First-principles data

1. KLiCe<sub>2</sub>Se<sub>4</sub> in #63: r2SCAN+rVV10 average volume of potassium atoms by Bader partitioning 22.4 Å³, average volume of lithium atoms by Bader partitioning 3.6 Å³, average volume of cerium atoms by Bader partitioning 21.4 Å³, average volume of selenium atoms by Bader partitioning 40.0 Å³
2. Y<sub>6</sub>GaTe<sub>3</sub>S<sub>2</sub> in #12: r2SCAN+rVV10 average volume of yttrium atoms by Bader partitioning 16.6 Å³, average volume of gallium atoms by Bader partitioning 34.4 Å³, average volume of tellurium atoms by Bader partitioning 39.2 Å³, average volume of sulfur atoms by Bader partitioning 28.7 Å³
3. Zr3Ga in Pm-3m: r2SCAN average volume of zirconium atoms by Bader partitioning 19.1 Å³, average volume of gallium atoms by Bader partitioning 24.8 Å³
4. TaNb<sub>6</sub>Al in #200: r2SCAN average volume of tantalum atoms by Bader partitioning 20.0 Å³, average volume of niobium atoms by Bader partitioning 17.7 Å³, average volume of aluminum atoms by Bader partitioning 16.7 Å³
5. InGa<sub>3</sub>O<sub>6</sub> in #2: r2SCAN average volume of indium atoms by Bader partitioning 11.3 Å³, average volume of gallium atoms by Bader partitioning 8.2 Å³, average volume of oxygen atoms by Bader partitioning 13.0 Å³
6. Gd<sub>3</sub>Ni<sub>13</sub>B<sub>2</sub> in #191: r2SCAN average volume of gadolinium atoms by Bader partitioning 15.8 Å³, average volume of nickel atoms by Bader partitioning 12.7 Å³, average volume of boron atoms by Bader partitioning 7.7 Å³
7. MnPdTiSe<sub>4</sub> in #8: r2SCAN average volume of manganese atoms by Bader partitioning 11.7 Å³, average volume of palladium atoms by Bader partitioning 16.6 Å³, average volume of titanium atoms by Bader partitioning 9.9 Å³, average volume of selenium atoms by Bader partitioning 25.8 Å³
8. Ba6AsSe2Cl3 in C2/m: r2SCAN+rVV10 average volume of barium atoms by Bader partitioning 29.9 Å³, average volume of arsenic atoms by Bader partitioning 44.9 Å³, average volume of selenium atoms by Bader partitioning 41.6 Å³, average volume of chlorine atoms by Bader partitioning 33.9 Å³
9. zinc-blende SnGe: r2SCAN average volume of tin atoms by Bader partitioning 29.3 Å³, average volume of germanium atoms by Bader partitioning 28.2 Å³
10. Ti3Ni3PdAs4 in Pm: r2SCAN average volume of titanium atoms by Bader partitioning 10.2 Å³, average volume of nickel atoms by Bader partitioning 12.5 Å³, average volume of palladium atoms by Bader partitioning 18.1 Å³, average volume of arsenic atoms by Bader partitioning 20.0 Å³
11. Pd4Cu2B in C2/m: r2SCAN average volume of palladium atoms by Bader partitioning 15.5 Å³, average volume of copper atoms by Bader partitioning 12.4 Å³, average volume of boron atoms by Bader partitioning 5.6 Å³
12. HfPdGa in #190: r2SCAN average volume of hafnium atoms by Bader partitioning 14.0 Å³, average volume of palladium atoms by Bader partitioning 20.8 Å³, average volume of gallium atoms by Bader partitioning 16.3 Å³
13. Ba<sub>4</sub>AuSi<sub>22</sub> in #40: r2SCAN average volume of barium atoms by Bader partitioning 25.8 Å³, average volume of gold atoms by Bader partitioning 26.1 Å³, average volume of silicon atoms by Bader partitioning 19.7 Å³
14. V<sub>2</sub>Mo<sub>3</sub>Cr<sub>2</sub> in #12: r2SCAN average volume of vanadium atoms by Bader partitioning 11.3 Å³, average volume of molybdenum atoms by Bader partitioning 16.5 Å³, average volume of chromium atoms by Bader partitioning 13.4 Å³
15. CrPa<sub>8</sub>S<sub>17</sub> in #12: r2SCAN average volume of chromium atoms by Bader partitioning 9.9 Å³, average volume of protactinium atoms by Bader partitioning 19.3 Å³, average volume of sulfur atoms by Bader partitioning 24.4 Å³
16. Y<sub>6</sub>PtSe<sub>4</sub> in #63: r2SCAN average volume of yttrium atoms by Bader partitioning 17.8 Å³, average volume of platinum atoms by Bader partitioning 42.4 Å³, average volume of selenium atoms by Bader partitioning 31.3 Å³
17. ScNiAuZn in #216: r2SCAN average volume of scandium atoms by Bader partitioning 10.0 Å³, average volume of nickel atoms by Bader partitioning 15.8 Å³, average volume of gold atoms by Bader partitioning 22.7 Å³, average volume of zinc atoms by Bader partitioning 13.3 Å³
18. Ti<sub>6</sub>ZnBi in #187: r2SCAN average volume of titanium atoms by Bader partitioning 15.1 Å³, average volume of zinc atoms by Bader partitioning 21.2 Å³, average volume of bismuth atoms by Bader partitioning 29.5 Å³
19. La2Cu4Zn3Ga in P-4m2: r2SCAN average volume of lanthanum atoms by Bader partitioning 22.3 Å³, average volume of copper atoms by Bader partitioning 17.1 Å³, average volume of zinc atoms by Bader partitioning 16.7 Å³, average volume of gallium atoms by Bader partitioning 18.5 Å³
20. C<sub>5</sub>H<sub>11</sub>NO<sub>2</sub> in #14: r2SCAN+rVV10 average volume of carbon atoms by Bader partitioning 7.6 Å³, average volume of hydrogen atoms by Bader partitioning 6.0 Å³, average volume of oxygen atoms by Bader partitioning 15.0 Å³, average volume of nitrogen atoms by Bader partitioning 17.2 Å³
21. Sm<sub>3</sub>Ir<sub>2</sub>Si<sub>2</sub> in #63: r2SCAN average volume of samarium atoms by Bader partitioning 18.9 Å³, average volume of iridium atoms by Bader partitioning 27.5 Å³, average volume of silicon atoms by Bader partitioning 16.8 Å³
22. Pd<sub>6</sub>SnTe in #123: r2SCAN average volume of palladium atoms by Bader partitioning 16.1 Å³, average volume of tin atoms by Bader partitioning 15.4 Å³, average volume of tellurium atoms by Bader partitioning 19.6 Å³
23. Zr3In in Pm-3m: r2SCAN average volume of zirconium atoms by Bader partitioning 20.2 Å³, average volume of indium atoms by Bader partitioning 28.6 Å³
24. Zr<sub>6</sub>Pt<sub>7</sub>Ga<sub>16</sub> in #225: r2SCAN average volume of zirconium atoms by Bader partitioning 15.5 Å³, average volume of platinum atoms by Bader partitioning 22.0 Å³, average volume of gallium atoms by Bader partitioning 14.6 Å³